Computed values

SnGeSi4N8 [Pm] / TPSS (remark: doubtful: it includes the strain energy of another functional's geometry) / E_mix (ref. GeSi2N4 and SnSi2N4, both P21/m): 20.59 meV atom⁻¹